When LiRuO3(001) surface [Pnma] (10.0 Å thick layer) is calculated with DFT-r2SCAN, the work function is 5.80 eV.